Calculated properties

Q: What does r2SCAN+rVV10 give for a surface Mo atom (bonded to 10 Mo, and to Cl and B of the adsorbate; 0.1 Å above the adsorbate-free surface's top heavy atom; one of 3 alike) beside intact adsorbed BCl3 on bare Mo(110) (coverage 0.89 per nm²) (remark: at best metastable, as a reacted form is lower)?
A: The shortest Mo–Mo bond is 2.71 Å, the length of the longest molybdenum–molybdenum bond is 3.21 Å, the Mo(surface)-Cl(adsorbate) bond distance is 2.55 Å and the Mo(surface)-B(adsorbate) bond distance is 2.60 Å.